Simulation summary

compound  space group  system  method  remark  result
Ge8SSe6Te  P1  Sn substituting for Ge (site 4 of 8), 1 in 24  DFT-LDA  -  theoretical gap between filled and empty levels 0.055 eV
InLaMgZn  F-43m  In-site Hg (Hg_{In}), 12.5% Hg-doped  GGA-PBEsol  -  theoretical gap between filled and empty levels 0.000 eV
PdSiZr  Pnma  Pd-site Mn (Mn_{Pd}), 1/8 substitution  GGA-PBEsol  doubtful: the moment doesn't fit the electron count, so bands are partly filled on this k-mesh  theoretical gap between filled and empty levels 0.000 eV
AgF5Mg2  Cmcm  neutral F vacancy (V_{F}) (site 3 of 3), calculated in a cell of 48 atoms  GW (G0W0 from r²SCAN)  -  theoretical gap between filled and empty levels 2.219 eV
Se2Te4W3  P-6m2  Se-site I (I_{Se}), 1/8 substitution  r2SCAN meta-GGA  -  theoretical gap between filled and empty levels 0.000 eV
CsHO7S2  P-1  O-site P (P_{O}) (site 7 of 7), 1/28 substitution  N12-SX  -  theoretical gap between filled and empty levels 2.758 eV; net spin moment of the cell 1 μB; largest spin moment on one atom 0.426 μB
hexagonal-diamond Ge  -  substitutional H atom (H_{Ge}), 1/48 substitution  GGA-PBEsol  -  theoretical gap between filled and empty levels 0.000 eV
O4SnSr2  Cmce  Sr-site vanadium, 25% V-doped  GGA-PBEsol  -  theoretical gap between filled and empty levels 0.448 eV
Cs3FH2  Immm  Cs-site Ba (Ba_{Cs}) (site 2 of 2), 1/27 substitution  HSE06 hybrid DFT  -  theoretical gap between filled and empty levels 0.000 eV
Hf3O8Sn  C2/m  neutral Hf vacancy (V_{Hf}) (site 1 of 2), calculated in a cell of 36 atoms  HSE12  -  theoretical gap between filled and empty levels 2.578 eV; net spin moment of the cell 4 μB; largest spin moment on one atom 0.876 μB
Al5P4Sb  I-4  Sn substituting for P, 1 in 16  DD-RSH-CAM  -  theoretical gap between filled and empty levels 0.796 eV; net spin moment of the cell 1 μB; largest spin moment on one atom 0.202 μB
In7AlSb8  Amm2  -  GGA-PBEsol  -  theoretical gap between filled and empty levels 0.000 eV
Al4CdIn11Sb16  I-4  -  GGA-PBEsol  -  theoretical gap between filled and empty levels 0.000 eV
FeSb4  C2  Co substituting for Fe, 1 in 6  GGA-PBEsol  -  theoretical gap between filled and empty levels 0.000 eV
FeLiO3  P1  neutral Li vacancy (V_{Li}) (site 2 of 2), calculated in a cell of 30 atoms  HISS  not the ground state  theoretical gap between filled and empty levels 1.697 eV; net spin moment of the cell 19 μB; largest spin moment on one atom 2.773 μB
Ga4GeSb2Te  I-42m  Sb-site Sn (Sn_{Sb}), 1/10 substitution  DFT-LDA  -  theoretical gap between filled and empty levels 0.000 eV